Computed values

[PET-OMAD-S+D3(BJ) (machine-learned potential)] WSeS (space group Cm, #8), (001)-plane biaxial strain: -2%: volume per atom = 17 Å³ per atom
[DFT-r2SCAN] Pt₅La (space group P6/mmm, #191), applied [11̄00]–[112̄0] shear of +1.8%: mean nearest-neighbor separation = 2.764 Å, minimum first-shell coordination distance d_min of Pt = 2.690 Å, longest Pt bond length in the first coordination shell = 2.732 Å
[DFT-PBEsol] ordered Sn₀.₂₅Ge₀.₅Si₀.₂₅O₂ (space group Cmmm, #65): lowest zone-center optical phonon frequency (negative if imaginary) = 147.8 cm-1, average ε∞ = 4.242, directionally averaged long-wavelength refractive index = 2.060
[MACE-MPA-0 (machine-learned potential)] ordered K₀.₅Li₀.₅NbO₃ (space group R3, #146): lowest zone-center optical phonon frequency (negative if imaginary) = 46.45 cm-1
[DFT (LDA)] TiNbCN (space group R3m), on the lattice of CrNbCN: average DOS within approximately ±0.2 eV of the Fermi level = 0.352 states/eV per atom
[HSE06@PBE] ordered W₀.₇₅Mo₀.₂₅O₃ (space group Pmm2, #25), (001)-plane biaxial strain: +2.25%: computed minimum direct band gap = 1.913 eV
[DFT (LDA)] ordered AlP₀.₅As₀.₅ (space group R3m, #160): effective mass of electrons = 0.32 m₀
[DFT-PBEsol] In2GaP3 (space group P3m1): bulk modulus B = 71 GPa
[DFT-PBEsol] Ru₂AlKO₆ (space group Imm2, #44), (001)-plane biaxial strain: +1% (remark: doubtful: the average over energy may be far from the value at the Fermi level itself, and can even change the other way): average DOS within approximately ±0.2 eV of the Fermi level = 0.657 states/eV per atom
[MACE-MPA-0 (machine-learned potential)] Pb₃C₂Ge (space group Cm, #8) (remark: without LO-TO splitting): highest phonon wavenumber at q = 0 (without LO–TO splitting) = 416 cm-1
[optB88-vdW] CSi3 (space group Fmm2): E_form = 0.3 eV atom⁻¹
[SevenNet-0 (machine-learned potential)] Nb₃Ti₂C₂N₃ (space group Amm2, #38): volume per atom = 11 Å³ per atom
[revPBE] HfMgCu₂O₄ (space group P3̄m1, #164) (remark: doubtful: it includes the strain energy of another functional's geometry): E_form = -1.6 eV atom⁻¹
[DFT-PBEsol] GaS, sheet, uniaxially strained by +1.6% along a shortest lattice vector, transverse dimensions unchanged: E_vac − E_VBM = 6.2 eV
[DFT-r2SCAN] FeRuBi₂O₆ (space group R3, #146), +1.6% [0001] uniaxial strain: average DOS within approximately ±0.2 eV of the Fermi level = 0.360 states/eV per atom, spin polarization around the Fermi energy = -99.98 %, largest single-site spin moment (m_max) = 3.932 Bohr magnetons, elastic strain energy = 0.663 meV atom⁻¹, uniaxial stress (tension positive) = 1.280 GPa
[B3LYP] Hf₂LuKO₆ (space group Amm2, #38), at a pressure of 15 GPa: computed Eg = 6.2 eV